Computed values

tetragonal Be₇FeCu₈ (I4/mmm), near configuration; r²SCAN; shortest Fe–Fe distance 2.388 angstrom